Computed values

Y8Cl7F, sheet by SevenNet-0 (machine-learned potential) (remark: doubtful: the cell and its end members may not have kept one structure) -> ΔE_mix vs. isostructural 2D YCl and 2D YF -0.664 meV per atom